Simulation summary

Within r2SCAN+U, FeCl₂F [C2] is found to have a formation energy of -1.5 eV/atom. Within HSE, Rb₂NaBiF₆ [Fm-3m] is found to have a calculated least direct gap of 6.45 eV, a density of 4.59 g/cm³ and an energy above competing phases of 11 meV/atom. NaBaMn₂O₆ [P6₃/mmc] was studied in r2SCAN+U, where its density equals 5.04 g/cm³. Within r²SCAN, Ba₂Fe₃As₄ [Ibam] is found to have a formation energy of -0.7 eV/atom. Within PBEsol+DMFT at 600 K with a fixed double counting, paramagnetic, NiS₂ [Pnnm] (double counting: fixed, kelvin: 600) is found to have a mass enhancement by DMFT of 2.0, a paramagnet's largest lasting local moment along one axis by DMFT of 0.5 μB and a largest instantaneous local moment along one axis by DMFT of 1.13 μB. Within r2SCAN with spin-orbit coupling, polar LiOsO₃ is found to have a canting angle of 0.00 ° and a weak moment per magnetic atom of 0.000 μB. CsRbBi₂O₄ [C2] was studied in r²SCAN, where its formation energy equals -1.5 eV/atom. Within r2SCAN+U, NaCoF₄ [P2₁/c] is found to have a density of 3.50 g/cm³ and an energy above competing phases of -35 meV/atom. Within GGA-PBE, BaMg₂Ag [Cmcm] is found to have a shear modulus of 15 GPa and a Young's modulus of 37 GPa. In the lab, RhAs2 (P21/c) shows an optical gap of 1.15 eV (300 K, direct). Within HSE, RhAs₂ [P2₁/c] is found to have a calculated least direct gap of 0.76 eV. Cs₂RbMnF₆ [P4/mnc] was studied in GGA-PBE, where its net magnetic moment equals 0.4 μB/atom. CaSiN2 [I-42d] was studied in an optimally tuned hybrid (PBE-based), where its calculated excess of the least direct gap over the band gap, by the optimally tuned hybrid equals 0.18 eV, its tuned share of exact exchange at short range equals 24.4 % and its spread of the Wannier function that it's tuned on equals 1.62 Å². Si₂O₃F₂ [I2₁3] was studied in GGA-PBE, where its formation energy equals -2.9 eV/atom. Within r2SCAN+U, CrWCl6 [P312] (remark: the magnetic order is undecided) is found to have a largest atomic moment of 2.82 μB, a magnetisation of 0.34 T and a lead of parallel spins over the best other order of 0.0 meV per magnetic atom. Within r²SCAN, B2 DyMg is found to have a density of 5.70 g/cm³ and a states at Fermi level of 1.32 per eV per atom. Within r²SCAN, Sc₂CS [P6₃/mmc] is found to have a net magnetic moment of 0.0 μB/atom.